Calculated properties

Within r2SCAN meta-GGA, In2Sc3BN6 [Pm] is found to have an average B-site bond length (6 nearest neighbors) of 2.193 Å.